Simulation summary

HfTi₃Sn₂ [#164] (P3̄m1 site ordering, fraction of unlike pairs = 57%) was studied in DFT-r2SCAN, where its crystallographic density Dx equals 8.200 g/cm3 and its average nearest-neighbour interatomic distance equals 2.794 Å.

LaYRu₂CSi₂ [#8] was studied in DFT-r2SCAN, where its crystallographic density Dx equals 6.598 g/cm3, its average nearest-neighbour interatomic distance equals 2.266 Å, its a-axis length equals 11.14 Å, its lattice constant b equals 4.104 Å, its c lattice constant equals 7.052 Å and its β (conventional cell) equals 129.0 deg.

PtPdCo₃ [#44] was studied in DFT-PBEsol, where its crystallographic density Dx equals 12.82 g/cm3, its average nearest-neighbour interatomic distance equals 2.442 Å, its a-axis length equals 2.628 Å, its lattice constant b equals 3.527 Å, its c lattice constant equals 13.37 Å and its avg. NN distance at the Co site (12 neighbors) equals 2.556 Å.

Within DFT-PBEsol, YMn₂C₂ [#139] (AFM, alternating (100) planes) is found to have a crystallographic density Dx of 6.498 g/cm3 and an average nearest-neighbour interatomic distance of 2.119 Å.

PtCu6 [R-3] was studied in DFT-r2SCAN, where its crystallographic density Dx equals 11.31 g/cm3, its average nearest-neighbour interatomic distance equals 2.539 Å, its a-axis length equals 6.808 Å, its c lattice constant equals 6.324 Å and its avg. NN distance at the Pt site (12 neighbors) equals 2.592 Å.

Within DFT-PBEsol, Nb₅CrN₆ [#12] (remark: not the ground state) is found to have a crystallographic density Dx of 8.146 g/cm3, an average nearest-neighbour interatomic distance of 2.107 Å, an a-axis length of 5.301 Å, a lattice constant b of 9.148 Å, a c lattice constant of 5.335 Å and a β (conventional cell) of 108.8 deg.

CaZrPI [#160] was studied in DFT-r2SCAN, where its crystallographic density Dx equals 4.678 g/cm3, its average nearest-neighbour interatomic distance equals 2.796 Å, its a-axis length equals 4.020 Å, its c lattice constant equals 22.01 Å and its avg. NN distance at the Ca site (3 neighbors) equals 2.779 Å.

Pd₆FeAl₂ [#69] was studied in DFT-r2SCAN, where its crystallographic density Dx equals 9.609 g/cm3, its average nearest-neighbour interatomic distance equals 2.561 Å, its a-axis length equals 4.147 Å, its lattice constant b equals 10.01 Å, its c lattice constant equals 12.47 Å and its avg. NN distance at the Fe site (12 neighbors) equals 2.690 Å.